Relaxed structures from a DFT study of AsH3 adsorbed on Si(111), with one Cl on each top Si atom

They can include metastable forms and reference structures, such as a clean host or a free molecule. Learned potentials proposed many of the starting structures, and made any amorphous part.

A slab (AsCl9H12Si54), relaxed in r2SCAN+rVV10 with the first 27 atoms held:
76
Lattice="11.531 0 0 -5.7655 9.9862 0 0 0 28" pbc="T T F"
H 1.921 1.11 5
H 5.765 1.11 5
H 9.609 1.11 5
H 0 4.439 5
H 3.843 4.439 5
H 7.687 4.439 5
H -1.922 7.767 5
H 1.921 7.767 5
H 5.765 7.767 5
Si 1.922 1.11 6.495
Si 5.766 1.11 6.495
Si 9.609 1.11 6.495
Si 0 4.438 6.495
Si 3.844 4.438 6.495
Si 7.687 4.438 6.495
Si -1.922 7.767 6.495
Si 1.922 7.767 6.495
Si 5.766 7.767 6.495
Si 0 0 7.28
Si 3.844 0 7.28
Si 7.687 0 7.28
Si -1.922 3.329 7.28
Si 1.922 3.329 7.28
Si 5.766 3.329 7.28
Si -3.844 6.657 7.28
Si 0 6.657 7.28
Si 3.844 6.657 7.28
Si 0 0 9.629
Si 7.688 0 9.629
Si -1.921 3.329 9.629
Si 1.922 3.329 9.629
Si 5.766 3.328 9.628
Si -3.843 6.657 9.628
Si 0 6.658 9.628
Si 3.844 6.658 9.628
Si -1.921 9.985 9.629
Si 0.001 2.219 10.415
Si 3.845 2.218 10.414
Si 7.688 2.219 10.415
Si -1.921 5.548 10.415
Si 1.922 5.548 10.415
Si 5.766 5.547 10.414
Si -3.843 8.876 10.416
Si 0.001 8.876 10.417
Si 3.845 8.876 10.415
Si 0.001 2.219 12.771
Si 3.845 2.218 12.769
Si 7.689 2.219 12.771
Si -1.92 5.549 12.77
Si 1.922 5.549 12.77
Si 5.767 5.549 12.768
Si -3.843 8.877 12.771
Si 0.001 8.877 12.774
Si 3.845 8.877 12.771
Si 1.923 1.109 13.541
Si 5.767 1.111 13.542
Si 9.611 1.109 13.541
Si 0.001 4.438 13.541
Si 3.845 4.438 13.535
Si 7.689 4.439 13.539
Si -1.921 7.767 13.543
Si 1.924 7.767 13.542
Si 5.767 7.767 13.541
Cl 1.924 1.108 15.603
Cl 5.768 1.116 15.605
Cl 9.611 1.108 15.603
Cl 0.003 4.438 15.603
Cl 3.843 4.433 15.598
Cl 7.687 4.443 15.601
Cl -1.922 7.765 15.605
Cl 1.929 7.763 15.605
Cl 5.772 7.756 15.602
H 5.663 4.059 18.296
H 4.173 5.617 18.581
As 5.676 5.505 18.753
H 5.522 5.093 20.206

A slab (AsCl9H12Si54), relaxed in r2SCAN+rVV10 with the first 27 atoms held:
76
Lattice="11.531 0 0 -5.7655 9.9862 0 0 0 28" pbc="T T F"
H 1.921 1.11 5
H 5.765 1.11 5
H 9.609 1.11 5
H 0 4.439 5
H 3.843 4.439 5
H 7.687 4.439 5
H -1.922 7.767 5
H 1.921 7.767 5
H 5.765 7.767 5
Si 1.922 1.11 6.495
Si 5.766 1.11 6.495
Si 9.609 1.11 6.495
Si 0 4.438 6.495
Si 3.844 4.438 6.495
Si 7.687 4.438 6.495
Si -1.922 7.767 6.495
Si 1.922 7.767 6.495
Si 5.766 7.767 6.495
Si 0 0 7.28
Si 3.844 0 7.28
Si 7.687 0 7.28
Si -1.922 3.329 7.28
Si 1.922 3.329 7.28
Si 5.766 3.329 7.28
Si -3.844 6.657 7.28
Si 0 6.657 7.28
Si 3.844 6.657 7.28
Si 0 0 9.628
Si 3.844 0 9.628
Si 7.687 0 9.629
Si -1.921 3.329 9.629
Si 1.923 3.329 9.628
Si 5.766 3.328 9.628
Si -3.843 6.657 9.628
Si 0.001 6.657 9.629
Si 3.844 6.657 9.628
Si 0.001 2.219 10.414
Si 3.845 2.219 10.415
Si 7.689 2.219 10.416
Si -1.921 5.548 10.416
Si 1.923 5.548 10.416
Si 5.767 5.547 10.414
Si -3.843 8.876 10.414
Si 0.001 8.876 10.416
Si 3.844 8.876 10.414
Si 0.002 2.22 12.769
Si 3.845 2.219 12.77
Si 7.689 2.219 12.772
Si -1.921 5.548 12.772
Si 1.923 5.548 12.771
Si 5.767 5.546 12.769
Si -3.842 8.877 12.768
Si 0.001 8.876 12.772
Si 3.844 8.877 12.769
Si 1.924 1.109 13.538
Si 5.767 1.109 13.542
Si 9.612 1.109 13.54
Si 0.002 4.438 13.542
Si 3.845 4.438 13.541
Si 7.689 4.438 13.542
Si -1.921 7.767 13.543
Si 1.924 7.767 13.542
Si 5.767 7.766 13.534
Cl 1.921 1.107 15.6
Cl 5.767 1.109 15.604
Cl 9.618 1.108 15.602
Cl 0.003 4.436 15.604
Cl 3.846 4.436 15.603
Cl 7.689 4.438 15.604
Cl -1.926 7.77 15.605
Cl 1.928 7.768 15.604
Cl 5.765 7.761 15.597
H 4.947 9.503 18.218
H 6.71 8.295 18.616
As -5.213 9.746 18.818
H 5.806 9.459 20.217
